DFT results

Task: estimate the r2SCAN+rVV10 result for scandium-doped wurtzite GaN (41.7% of cation sites) ((0001) film, -1% biaxial strain, one Ga28Sc20N48 SQS).
Answer: volume/cation 24.73 Å^3, lattice parameter ratio c/a 1.590, mean u parameter 0.3845 and mean in-plane stress (tensile positive) -2.7 GPa

Task: estimate the r2SCAN+rVV10 result for GaN with 8.33% cation-site Y doping in the layered-hexagonal (h-BN-type) phase, layers held planar (in-plane lattice fixed to that of wurtzite (0001) at +1% biaxial strain, one Ga44Y4N48 special quasirandom structure).
Answer: volume/cation 23.00 Å^3, lattice parameter ratio c/a 1.528 and mean in-plane stress (tensile positive) -12.2 GPa